First-principles data

compound & symmetry & case & functional & volume per atom [Å³ per atom] \\
\hline
Ga3Al3N5P & P3m1 & - & DFT (PBE) & 12.5 \\
TaNbC2 & C2/m & - & DFT (PBEsol) & 11.0 \\
ordered Cd$_{0.5}$Zn$_{0.5}$O & P3m1, no. 156 & (0001)-plane biaxial strain: +2.25% & DFT (PBE) & 14.8 \\
INb$_{2}$Se$_{8}$ & I422, no. 97 & - & PET-OMat-S (machine-learned potential) & 28.7 \\